{"compound": "BaBi2O6", "space_group": "No. 162", "system": "(2-1-12) surface", "method": "DFT-r2SCAN", "surface energy [J/m²]": 0.8}